Calculated properties

formula & case & functional & remark & bulk energy of the parent phase with respect to monoclinic P21/c bulk [meV per cation] \\
\hline
T-phase (P42/nmc) ZrO2 (112) film with 4 layers of metal ions and vacuum on both sides & indexing cell: 3.6 × 3.6 × 5.2 Å, adsorbates: none & one-shot HSE06 on r2SCAN+rVV10 orbitals and geometries & not checked against measurements & 96.6 \\
free-standing HfO2 slab (parent phase: polar orthorhombic Pca21, orientation: (001), cation layers: 7) & polar axis: c, adsorbates: none, face labels: as-cut polarization & r2SCAN on r2SCAN+rVV10 geometries & not checked against measurements & 61.7 \\
T-phase (P42/nmc) Hf0.5Zr0.5O2 (110) film with 8 layers of metal ions and vacuum on both sides & indexed with a = 3.6 Å, b = 3.6 Å, c = 5.2 Å, alternating Hf/Zr layers, coverage of 2 H2O per 26 Å² surface cell on each side & HSE06 on r2SCAN+rVV10 geometries & not checked against measurements & 124.8 \\